DFT results

GGA-PBE run on lead zirconium titanium oxide Pb3ZrTi2O9 (No. 6) (remark: doubtful: it includes the strain energy of another functional's geometry) finished: heat of formation = -2.32 eV per atom
rSCAN run on CdCoAsCl (No. 160), external pressure of 1 GPa finished: density of states within about 0.2 eV of the Fermi energy = 0.412 states/eV per atom, average Fermi velocity = 2.772 10⁵ m/s